orthorhombic La-Mg-Pd compound LaMgPd (Pmma)
functional: r2SCAN meta-GGA
reflectance (450 nm): 45 %
reflectance (550 nm): 58 %
reflectance (633 nm): 61 %
reflectance (650 nm): 61 %

monoclinic yttrium scandium sulfide (YSc₄S₄) (C2/m)
functional: r2SCAN meta-GGA
mean Bader charge (Y): 1.70 e
mean Bader charge (Sc): 1.33 e
mean Bader charge (S): -1.75 e

tetragonal lanthanum palladium telluride (LaPd₄Te₂) (P4₂/mnm)
functional: r2SCAN meta-GGA
resistivity times mean free path along worst axis: 45.5 ×10⁻¹⁶ Ω m²

rhombohedral Ba-Rh-Ga compound BaRh₆Ga₁₂ (R-3m)
functional: r2SCAN meta-GGA
mean Bader basin volume (Ba): 26.6 Å³
mean Bader basin volume (Rh): 19.5 Å³
mean Bader basin volume (Ga): 15.0 Å³

ErSeF (Pnma)
functional: r2SCAN meta-GGA
remark: 4f levels left out
energy above hull: 21 meV/atom
density: 7.14 g/cm³

monoclinic copper platinum selenide (CuPtSe₄) (P2/m)
functional: r2SCAN meta-GGA
resistivity times mean free path along worst axis: 39.8 ×10⁻¹⁶ Ω m²

tetragonal Ca-La-Cu-Al compound CaLaCuAl₇ (P4mm)
functional: r2SCAN meta-GGA
formation energy: -0.37 eV/atom

tetragonal Ir-Pd-Al compound IrPd₂Al₃ (P4/mmm)
functional: r2SCAN meta-GGA
wavelength (dip in reflectance): 460 nm
reflectance (dip in reflectance): 31 %

tetragonal titanium vanadium antimonide (Ti₅VSb₂) (P-4m2)
functional: r2SCAN meta-GGA
remark: With all its spins parallel, the crystal lies 36 meV per spin above this order in r2SCAN, which is far less than in the model. So its spins don't follow the model, and none of these values can be relied on
mean spins with what they induce (V): 3.06 μB

orthorhombic Ca-Pd-Ga compound CaPdGa₂ (Cmcm)
functional: r2SCAN meta-GGA
mean Bader charge (Ca): 1.37 e
mean Bader charge (Pd): -1.11 e
mean Bader charge (Ga): -0.13 e

triclinic C₁₄H₁₄N₁₂O₆Zn (P-1)
functional: r²SCAN+rVV10
shear modulus: 7.8 GPa
Young's modulus: 20.6 GPa
Poisson ratio: 0.32
density: 1.90 g/cm³
hydrostatic bulk modulus: 15.3 GPa
universal anisotropy index: 4.7

tetragonal BaCa₂EuSb₂O (I4mm)
functional: r²SCAN+rVV10
magnetic moment: 1.00 μB/atom